Simulation summary

The etch step *Ta + *OH + HCl(g) → *Ta-Cl + H2O(g) (HCl turning OH into H2O) on a-Ta2O5, surface OH number density = 4.7 per nm² (1.27 nm² cell) was studied in r2SCAN+rVV10 (remark: one patch of a glass that a learned potential made; the saddle covers only a later part of the step; the surface is metastable, as it has a lower form), where its tantalum-chlorine distance in the transition-state geometry, for the bond that forms equals 3.15 angstrom, its oxygen-hydrogen distance in the transition-state geometry, for the bond that forms equals 1.03 angstrom, its chlorine-hydrogen distance in the transition-state geometry, for the bond that breaks equals 1.87 angstrom, its oxygen-tantalum distance in the transition-state geometry, for the bond that breaks equals 2.20 angstrom and its minimum possible magnitude of the TS imaginary frequency equals 71 cm⁻¹.